Relaxed structures from a DFT study of the etch step (*O)2Si(CH3)2 + HF(g) + NH3(g) → (*O)2SiF(CH3) + CH4(g) + NH3(g) (HF replacing CH3, with NH3 as the proton's relay) on amorphous SiO2 with 4.1 Si-CH3 per nm²

They can include metastable forms, forms that only their symmetry keeps from distorting, and reference structures, such as a clean host or a free molecule. Many lattices were held, and may come from another functional. Learned potentials proposed many of the starting structures, and made any amorphous part.

A slab (6 C, 1 F, 28 H, 1 N, 54 O and 29 Si atoms), relaxed in r2SCAN+rVV10 with the first 34 atoms held:
119
Lattice="12.0481 0 0 -0.1842 12.0409 0 0 0 27.5" pbc="T T F"
H 6.495 8.504 6
H 1.397 2.37 6.221
H 5.891 4.253 6.189
H 11.44 11.547 6.235
O 0.269 11.591 6.618
O 0.771 2.226 6.933
O 8.161 3.645 7.092
H 10.633 4.226 7.212
Si 6.606 3.958 7.436
Si 6.571 8.685 7.449
Si 0.771 0.764 7.654
O 7.192 10.182 7.743
H 2.94 4.14 7.884
Si 9.444 3.98 8.027
O 5.941 2.668 8.148
O 7.549 7.546 8.092
O 5.076 8.57 8.086
O 2.237 0.405 8.21
O 6.488 5.182 8.481
O 9.145 0.083 8.704
O 11.695 0.874 8.784
O 9.067 5.368 8.81
O 3.884 10.753 8.875
O 9.703 2.679 8.951
Si 7.654 6.183 8.968
Si 7.948 10.878 9
Si 3.326 0.06 9.347
Si 10.2 1.178 9.301
Si 4.285 9.267 9.312
O 8.806 9.659 9.647
O 2.968 8.441 9.835
O 6.863 11.426 10.101
O 5.329 9.28 10.562
O 2.308 11.819 10.685
Si 2.996 4.302 9.332
O 2.998 5.897 9.48
O 4.47 1.164 9.658
Si 5.356 2.517 9.665
O 4.363 3.742 9.996
O 1.774 3.62 10.154
O 7.332 6.447 10.532
Si 2.837 7.031 10.589
O 6.512 2.622 10.814
O 10.333 1.084 10.902
Si 9.224 9.485 11.206
O 1.407 6.813 11.318
O 10.699 10.058 11.442
O 11.707 3.271 11.574
O 4.138 7.03 11.585
Si 1.275 3.341 11.675
O 9.044 7.971 11.716
Si 7.103 11.448 11.712
O 9.017 3.142 11.81
Si 10.441 2.332 11.934
Si 4.976 8.408 11.919
Si 7.58 2.397 12.016
Si 7.705 7.087 11.971
Si 2.028 0.323 12.133
O 7.929 0.831 12.065
O 8.195 10.344 12.095
O 1.989 1.964 12.208
O 0.337 11.873 12.358
O 6.414 7.952 12.512
O 1.669 4.602 12.652
O 5.877 11.217 12.736
Si 1.168 6.162 12.798
O 3.96 9.257 12.84
Si 11.453 10.625 12.756
H 4.54 5.357 12.874
H 4.1 3.8 13.101
O 8.045 5.997 13.094
O 0.329 9.378 13.2
O 2.801 11.674 13.247
O 10.732 1.785 13.411
O 11.723 6.194 13.433
O 7.048 2.726 13.521
N 4.611 4.572 13.517
H 5.585 4.286 13.558
O 1.958 7.226 13.758
Si 3.382 10.313 13.936
O 10.403 11.214 13.862
H 10.377 4.318 14.183
H 8.892 3.458 14.293
Si 1.166 8.556 14.322
Si 5.997 11.19 14.401
Si 10.317 0.671 14.516
Si 8.569 5.859 14.653
H 7.128 9.083 14.689
H 8.328 10.366 14.712
C 9.455 4.246 14.762
O 6.203 0.678 14.905
O 8.753 0.992 14.853
Si 7.338 1.819 14.899
H 3.958 4.864 14.885
O 2.265 9.593 14.863
O 4.572 10.654 14.942
Si 11.349 6.631 15.008
O 9.756 6.952 15.001
C 7.325 10.1 15.037
O 0.074 8.034 15.383
H 6.288 5.524 15.596
H 6.8 7.204 15.665
H 0.352 0.716 15.798
H 9.714 3.957 15.781
F 3.527 5.016 15.769
C 7.146 6.173 15.784
H 11.907 4.356 15.889
C 11.337 0.829 16.031
H 7.29 10.097 16.131
C -0.022 5.393 16.197
H 1.053 5.583 16.291
C 7.061 2.782 16.434
H 6.055 3.214 16.405
H 11.198 1.803 16.508
H 7.769 3.576 16.648
H 11.073 0.056 16.758
H 7.438 6.05 16.83
H 11.583 5.515 17.191
H 7.08 2.07 17.265
